Computed values

a V_O+2H complex in a-InGaO (In:Ga = 3:1) (mean value over the sites) was studied in DFT-r2SCAN (remark: a learned potential made the glass; not checked against measurements; the RPA puts such levels lower in energy), where its transition level below conduction band (+2/0) equals -1.10 eV and its transition level below conduction band (+2/0, after any downhill hop at each charge) equals -1.00 eV.